[r2SCAN] Si(001)/Mo3Ga interface: interface energy per unit area = 1.40 J/m²
[r2SCAN] Ti3Pd5 on ZnS(001): interface energy per unit area = 0.17 J/m²
[r2SCAN] ZnS(110)/Lu3Si5 interface: interface energy per unit area = -0.41 J/m²
[r2SCAN] InGaAs2(001)/ZrAl3 interface: interface energy per unit area = 0.74 J/m²
[r2SCAN] Mo on AlGaSb2(110): interface energy per unit area = 0.83 J/m²
[r2SCAN] GaP(001)/PdSn interface: interface energy per unit area = 0.99 J/m²
[r2SCAN] Si(001)/ScGa interface: interface energy per unit area = -0.44 J/m²
[r2SCAN] diamond(111)/ScSi interface: interface energy per unit area = 3.22 J/m²
[r2SCAN] 3C-SiC(110)/ScPd3 interface: interface energy per unit area = 1.82 J/m²
[r2SCAN] InGaAs2(001)/YPd3 interface: interface energy per unit area = 0.38 J/m²
[r2SCAN] AlGaN2(0001)/Hf5Si3 interface: interface energy per unit area = 0.40 J/m²
[r2SCAN] Zr5Si3 on AlP(001): interface energy per unit area = 0.57 J/m²
[r2SCAN] GaN(0001)/Bi interface: interface energy per unit area = 1.36 J/m²
[r2SCAN] AlGaAs2(001)/ZrN interface: interface energy per unit area = 1.25 J/m²
[r2SCAN] GaN(0001)/VPt3 interface: interface energy per unit area = 1.21 J/m²
[r2SCAN] Ga2AsP(001)/PtSi interface: interface energy per unit area = 0.72 J/m²
[r2SCAN] AlN(0001)/ScGa3 interface: interface energy per unit area = 1.41 J/m²
[r2SCAN] Y3Si5 on Si(111), with segregated Pd: interface energy per unit area = -0.10 J/m²
[r2SCAN] W on 6H-SiC(000-1): interface energy per unit area = 2.47 J/m²
[r2SCAN] GaN(000-1)/ScNi interface: interface energy per unit area = 0.03 J/m²
[r2SCAN] 6H-SiC(000-1)/ScSb interface: interface energy per unit area = 2.12 J/m²
[r2SCAN] Sc3CoC4 on AlSb(001): interface energy per unit area = 0.25 J/m²
[r2SCAN] ZnO(000-1)/ZrCu5 interface: interface energy per unit area = -1.89 J/m²
[r2SCAN] LaB6 on 6H-SiC(000-1): interface energy per unit area = 2.70 J/m²
[r2SCAN] diamond(001)/Nb3Ge interface: interface energy per unit area = 3.00 J/m²
[r2SCAN] Si(110)/ErSi interface, with segregated Be: interface energy per unit area = 1.01 J/m²
[r2SCAN] Ge(110)/Nb3Au interface: interface energy per unit area = 0.46 J/m²
[r2SCAN] Si(001)/Y5Si3 interface, with segregated Al: interface energy per unit area = 0.25 J/m²
[r2SCAN] Ge(001)/ScNiGa2 interface: interface energy per unit area = 0.47 J/m²
[r2SCAN] AlGaAs2(001)/LaGa2 interface: interface energy per unit area = 0.37 J/m²
[r2SCAN] Si(110)/NiSi2 interface, with segregated Sr: interface energy per unit area = 0.75 J/m²
[r2SCAN] Mo3Ga on AlN(10-10): interface energy per unit area = 2.45 J/m²